First-principles data

At the DFT (r2SCAN) level, Co3Pt [#47] shows an absolute value of the spin moment μS at the Pt site (SOC included) of 0.36 Bohr magnetons and a net spin magnetic moment including spin–orbit interaction of 6.21 μB per formula unit.
According to DFT (r2SCAN), La3FeC4 [C2/m] (remark: metallic, and in good metals electrons carry most of the heat) has a K/μ of 2.55, a longitudinal wave velocity of 4.66 km s⁻¹, a transverse sound velocity of 2.37 km s⁻¹, a Debye sound velocity vD of 2.65 km s⁻¹, a Debye characteristic temperature of 305 K and an amorphous limit of the lattice thermal conductivity of 0.78 W m⁻¹ K⁻¹.
At the r²SCAN+rVV10 level, C13H9BrF5N [#7] shows an electron occupation of the 2p subshell per carbon atom of 2.6, a centre of gravity of the occupied C 2p states with respect to the top of the valence band of -5.06 eV, an electron occupation of the 1s subshell per hydrogen atom of 0.6, a centre of gravity of the occupied H 1s states with respect to the top of the valence band of -5.62 eV, an electron occupation of the 2p subshell per nitrogen atom of 3.5 and a centre of gravity of the occupied N 2p states with respect to the top of the valence band of -7.55 eV.
According to DFT (r2SCAN), BaAgAu2Sn [#119] has an ε2^inter(0.5 eV) of 45, an ε2^inter(0.75 eV) of 30, an ε2^inter(1 eV) of 32, an ε2^inter(1.25 eV) of 23, an ε2^inter(1.5 eV) of 19 and an ε2^inter(2 eV) of 16.
At the DFT (r2SCAN) level, RbTiF5 [#74] shows an E_form of -3.57 eV atom⁻¹.
At the r²SCAN+U level, TlPuCl6 [#148] shows an energy separation between the spin-up and spin-down valence band maxima of 0.06 eV and an energy of the other spin channel's band edge above the conduction band minimum of 0.95 eV.
At the DFT (r2SCAN) level, Ta5Pd [#65] shows an elastic modulus c44 of 80.0 GPa, an elastic modulus c55 of 62.0 GPa and an elastic modulus c66 of 67.5 GPa.
According to r²SCAN+U, MnV2SbO8 [#65] has an elastic modulus c11 of 471 GPa, an elastic modulus c12 of 23.7 GPa, an elastic modulus c13 of 151 GPa, an elastic modulus c22 of 506 GPa, an elastic modulus c23 of 175 GPa and an elastic modulus c33 of 425 GPa.
At the DFT (r2SCAN) level, dysprosium dihydride (DyH2) [#225] shows a shear modulus μ of 59.0 GPa, a modulus of elasticity of 145 GPa, a Poisson's ratio of 0.23, a D_calc of 7.86 g/cm^3, a bulk modulus under hydrostatic loading of 89.0 GPa and a universal elastic anisotropy index of 0.55. In experiments on DyH2 (Fm-3m), the density is 7.76 g/cm³ (fluorite).
At the DFT (r2SCAN) level, SrLaGa4 [#71] shows an elastic modulus c44 of 42.6 GPa, an elastic modulus c55 of 41.5 GPa and an elastic modulus c66 of 54.5 GPa.
At the DFT (r2SCAN) level, SrCu2Au3 [#191] shows a shear modulus μ of 31.0 GPa, a modulus of elasticity of 84.3 GPa, a Poisson's ratio of 0.36, a D_calc of 11.7 g/cm^3, a bulk modulus under hydrostatic loading of 98.3 GPa and a universal elastic anisotropy index of 0.48.
According to DFT (r2SCAN), LaGa2 [#191] (remark: metallic, and in good metals electrons carry most of the heat) has a κel at 300 K from the Wiedemann–Franz relation of 14 W m⁻¹ K⁻¹, a K/μ of 1.26, a longitudinal wave velocity of 4.83 km s⁻¹, a transverse sound velocity of 2.99 km s⁻¹, a Debye sound velocity vD of 3.30 km s⁻¹, a Debye characteristic temperature of 341 K and an amorphous limit of the lattice thermal conductivity of 0.72 W m⁻¹ K⁻¹.
According to DFT (r2SCAN), RhPtB [#31] has an E_form of -0.34 eV atom⁻¹.
At the r²SCAN+rVV10 level, Cs2RbSn2Br7 [I4/mmm] shows a mean atomic volume of 40.2 Å3/atom.
According to DFT (r2SCAN), Sc4Rh5In [#123] has a bare intraband plasma frequency ħω_p of 2.46 eV, a minimum principal-axis bare plasma energy ħω_p,min of 2.14 eV, a lowest plasmon energy ħω_pl of 11.74 eV, a negative of the ratio of the real to the imaginary part of the permittivity at 633 nm of 0.34, a solar absorptivity of the opaque material of 43 % and a VLT (10 nm film) of 41 %.
According to DFT (r2SCAN), BaPd2SnAs [#129] has a theoretical band gap with SOC of 0.00 eV.
At the DFT (r2SCAN) level, DyCo2In [Pmma] shows a maximum atomic-sphere spin moment excluding 4f moments of 1.90 Bohr magnetons and an E(best non-AM order) − E(best AM order) of -232 meV per magnetic atom.
According to DFT (r2SCAN), Na3Sc2NpS6 [#12] has an electron band mass of 0.83 m_0.
According to DFT (r2SCAN), La4Zn [#139] has a mean atomic volume of 33.7 Å3/atom.
At the hybrid DFT (HSE06) level, Sr2UPuO6 [#14] shows a maximum absolute local magnetic moment on Pu (atomic-sphere integration) of 4.36 Bohr magnetons and a maximum absolute local magnetic moment on U (atomic-sphere integration) of 0.92 Bohr magnetons.
According to DFT (r2SCAN), Bi2Cu2O2TeS [#99] has an E_hull of 20 meV per atom, a cohesion energy of 3.59 eV atom⁻¹, a D_calc of 8.57 g/cm^3 and a ΔEf with SOC of -0.572 eV atom⁻¹.
At the DFT (r2SCAN) level, Cu5ZnGa2 [#139] shows a Cu 3d contribution to N(EF) in states per eV per Cu atom of 0.084, a Zn 3d contribution to N(EF) in states per eV per Zn atom of 0.007, a Ga 4s contribution to N(EF) in states per eV per Ga atom of 0.081 and a Ga 4p contribution to N(EF) in states per eV per Ga atom of 0.28.
According to DFT (r2SCAN), MnPd4Ag3 [I4/mmm] has a Pd quadrupolar coupling magnitude of 45.2 MHz and a highest Pd NQR frequency of 12.4 MHz.
According to r²SCAN+U, Ca3Mn2Si3O12 [I41/a] has an elastic modulus c11 of 240 GPa, an elastic modulus c12 of 117 GPa, an elastic modulus c13 of 98.3 GPa, an elastic modulus c33 of 235 GPa, an elastic modulus c44 of 56.2 GPa and an elastic modulus c66 of 75.3 GPa.